{"formula": "CuV2O4", "sg": "Fd-3m, #227", "xc": "r²SCAN", "volume [Å3/atom]": 10}
{"formula": "Ba10(AsO4)6(O2)", "sg": "P-3, #147", "xc": "r²SCAN", "volume [Å3/atom]": 18}
{"formula": "KTb2I7", "sg": "C2/m", "xc": "r2SCAN+rVV10", "volume [Å3/atom]": 45}
{"formula": "LuRu2P2", "sg": "I4/mmm, #139", "xc": "r²SCAN", "volume [Å3/atom]": 15}